Computed values

r²SCAN + SOC predicts that PbGe2I6 (R-3m) has a valence-band spin splitting of 0.00 meV, a valence-band spin-splitting strength αv of 0.00 eV Å, a CB spin splitting of 0.00 meV and a spin-splitting coefficient α for conduction electrons of 0.00 eV Å.
r²SCAN + SOC predicts that Cs2CaZn2S4 (C2/m) has a valence-band spin splitting of 0.00 meV, a valence-band spin-splitting strength αv of 0.00 eV Å, a CB spin splitting of 0.00 meV and a spin-splitting coefficient α for conduction electrons of 0.00 eV Å.
r²SCAN + SOC predicts that Ca3SiO5 (Cm) has a valence-band spin splitting of 0.00 meV and a CB spin splitting of 0.00 meV.
r²SCAN + SOC gives SnPbBr₄ (C2/m, No. 12) a valence-band spin splitting of 0.00 meV, a valence-band spin-splitting strength αv of 0.00 eV Å, a CB spin splitting of 0.00 meV and a spin-splitting coefficient α for conduction electrons of 0.00 eV Å.
r²SCAN + SOC gives LiHI (Immm, No. 71) a valence-band spin splitting of 0.00 meV, a valence-band spin-splitting strength αv of 0.00 eV Å, a CB spin splitting of 0.00 meV and a spin-splitting coefficient α for conduction electrons of 0.00 eV Å.
r²SCAN + SOC predicts that YAsS3 (Ama2) has a valence-band spin splitting of 0.00 meV, a valence-band spin-splitting strength αv of 0.15 eV Å and a CB spin splitting of 0.00 meV.
r²SCAN + SOC predicts that K2Pd3Se4 (Fddd) has a valence-band spin splitting of 0.00 meV, a valence-band spin-splitting strength αv of 0.00 eV Å, a CB spin splitting of 0.00 meV and a spin-splitting coefficient α for conduction electrons of 0.00 eV Å.
r²SCAN + SOC predicts that K2CaHgF6 (P21/c) has a valence-band spin splitting of 0.00 meV, a valence-band spin-splitting strength αv of 0.00 eV Å, a CB spin splitting of 0.00 meV and a spin-splitting coefficient α for conduction electrons of 0.00 eV Å.